First-principles data

Q: What does RPBE give for the nitrogen-containing 52.2° asymmetric Σ75 boundary with GB planes (3 4̄ 0) and (2 1̄1 10) in bcc tungsten (lowest arrangement found, 2.66 solute atoms per nm²) (remark: not checked against measurements)?
A: The ΔE_seg averaged per solute atom, reference most stable site in bulk W (negative = bound) is -2.63 eV.